In2Al3As5 (space group I-4m2), at 2 GPa
functional: HSE06
remark: without LO-TO splitting
highest zone-center phonon: 388 cm⁻¹

LaZrCo2Sn2 (space group P-3m1)
functional: PBEsol
remark: without LO-TO splitting
highest zone-center phonon: 217 cm⁻¹

Mo6GaSb (space group Pm-3, no. 200)
functional: PET-OMat-S (machine-learned potential)
remark: without LO-TO splitting
highest zone-center phonon: 254 cm⁻¹

LaAgCdSb2 (space group P3m1, no. 156)
functional: PBEsol
remark: without LO-TO splitting
highest zone-center phonon: 149 cm⁻¹